First-principles data

r2SCAN+rVV10 run on OH-terminated α-cristobalite SiO2(101) bearing 4.9 single Si–OH groups per square nanometer, C atom (in C9H17HfN2; bonded to H, 2 C and Hf; one of 5 alike) of the adsorbed product of the step O-H* + HfCp(NMe2)3 → O-Hf(C5H5)(NMe2)2* + HNMe2, coverage 0.61 per nm² (remark: the product may have lower forms) finished: C–H bond length = 1.08 Å, C–C bond length = 1.42 Å, C–Hf bond length = 2.51 Å, height above the topmost non-hydrogen atom of the adsorbate-free surface = 2.7 Å
r2SCAN+rVV10 run on bare monoclinic HfO2(-111), C atom (bonded to H and 2 O, and to O of the surface) of intact adsorbed HCOOH, coverage 0.76 per nm² (remark: at best metastable, as a reacted form is lower) finished: C–H bond length = 1.10 Å, C-O bond length (min) = 1.32 Å, largest bonded C–O distance = 1.53 Å, C–O bond length to the surface = 1.39 Å, height above the topmost non-hydrogen atom of the adsorbate-free surface = 1.0 Å
r2SCAN+rVV10 run on amorphous Al2O3 with 7.2 F atoms/nm², C atom (in C2H6In; bonded to 3 H and In; one of 2 alike) of reacted InMe3 (split into C2H6In (on F) and CH3 (on Al)), coverage 0.90 per nm² (remark: one small patch, and a learned potential made the glass; the surface is metastable, as it has a lower form; other products may be lower) finished: C–H bond length = 1.09 Å, C–In bond length = 2.12 Å, height above the topmost non-hydrogen atom of the adsorbate-free surface = 3.0 Å